| Formula | Space group | System | Method | Remark | Result |
|---|---|---|---|---|---|
| SnZrS4 | Pmn2_1 | nanosheet, 2-layer | HLE17 | - | effective mass of electrons 0.38 m_0 |
| ThLi2Rb2O4 | C2/m | point defect Ta(Th), 25% Ta doping | r2SCAN+D3(BJ)-ATM | doubtful: the result may have an error that comes from the set-up or the analysis | largest atomic spin magnetic moment 0.089 μB |
| BiCaO2Cl | P2_1/m | (001) surface, 14.9 Å thick film | MACE-MPA-0 (machine-learned potential) | - | surface energy σ 0.59 J/m² |
| ScPd4ZnGa2 | Immm | - | r2SCAN | - | formation energy -0.71 eV per atom |